Simulation summary

crystal, space group, case, theory, remark, formation energy E_f [eV]
Ti₃W₃Al₂C₄, P3̄m1, "neutral tungsten monovacancy (V_W) (3-fold site), 48-atom cell, from the pure elements", r²SCAN, -, 2.47
GaB5As6, Pmm2, "neutral B-on-As antisite (site 3 of 4), 24-atom cell, from the pure elements", LDA, doubtful, 2.49
ThCr2Si2-type BaPd₂As₂, -, "neutral arsenic monovacancy (V_As), 25-atom cell, from the pure elements", MACE-MPA-0 (machine-learned potential), -, 1.12
Cs₂GeCl₆, Fm3̄m, "neutral germanium monovacancy (V_Ge), 36-atom cell, from the pure elements", GGA-PBEsol, -, 6.97
Ag₂Li₄BiSb, P4/nmm, "neutral bismuth-on-antimony antisite defect (Bi_Sb), 32-atom cell, from the pure elements", PET-OMat-S (machine-learned potential), -, 0.35
Sn₂Ge₃Se₃Te₂, Cm, "neutral tin-on-germanium antisite defect (Sn_Ge) (site 1 of 3), 30-atom cell, from the pure elements", GGA-PBEsol, -, -0.31
Ga₄Se₃S, R3m, "neutral gallium-on-selenium antisite defect (Ga_Se) (site 2 of 3), 32-atom cell, from the pure elements", PET-OMat-S+D3(BJ) (machine-learned potential), -, 2.96
AlSb, -, "neutral antimony monovacancy (V_Sb), 32-atom cell, Sb-rich", PET-OMat-S (machine-learned potential), -, 3.33
LiAg₃O₂, Ibam, "neutral native oxygen interstitial (Oᵢ), 24-atom cell, from the pure elements", GGA-PBE, -, 1.25
Ge₂SiC, Pmn2₁, "neutral carbon monovacancy (V_C), 32-atom cell, from the pure elements", r²SCAN, doubtful: it includes the strain energy of another functional's geometry, 2.15
Ti₃MoAl₈, Imm2, "neutral titanium monovacancy (V_Ti) (site 1 of 3), 24-atom cell, from the pure elements", GGA-PBE, doubtful: it includes the strain energy of another functional's geometry, 1.83
AlB2-type YB2, P6/mmm, "neutral C interstitial, under -1% of biaxial strain in the (0001) plane, 36-atom cell, Y-rich", GGA-PBE, -, 0.97